formula  system  functional  remark  density of states within about 0.2 eV of the Fermi level [states/eV per atom]
FePd<sub>5</sub>  thin (010)-oriented layer, about 11 Å thick, with Pt for the outermost Pd  r²SCAN  doubtful  0.712